We ran LDA on CaMg2Sb2 (space group P-3m1) (+3% biaxial strain in the (0001) plane) and found that its hole conductivity effective mass (directional harmonic mean) is 0.191 m_0, its E_strained − E_unstrained is 13.74 meV/atom and its average in-plane normal stress (+ tensile, − compressive) is 2.805 GPa.
When triclinic S₈TiZr₃ (space group #1) is calculated with r2SCAN, the enthalpy of formation is -1.7 eV per atom.
We ran HISS on tetragonal Ca₄S₃Se (space group #123) (1 GPa) and found that its computed direct band gap is 3.667 eV.
We ran PET-OMAD-S (machine-learned potential) on α′-Ag₃In (uniaxially strained by +1% along [111]) and found that its frequency of the lowest Γ-point optical mode (negative values denote imaginary frequencies) is 87.87 cm⁻¹.
When rhombohedral Sb₂Se₂Te (space group #160) (uniaxial strain ∥ [11̄00]: +2.4%, transverse dimensions constant) is calculated with LC-ωPBE, the computed direct band gap is 4.485 eV.
We ran r2SCAN on tetragonal PbSe₄Sr₃ (space group #123) (biaxially strained by +1% in the (001) plane) and found that its cell volume per atom is 31 A^3/atom.
We ran r2SCAN on tetragonal Ru₂VZr (space group #123) and found that its frequency of the lowest Γ-point optical mode (negative values denote imaginary frequencies) is 106.2 cm⁻¹.
We ran PBEsol on trigonal BiCdI₆Rb (space group #149) (1.5 GPa) (remark: without LO-TO splitting) and found that its highest phonon wavenumber at q = 0 (without LO–TO splitting) is 137 cm⁻¹.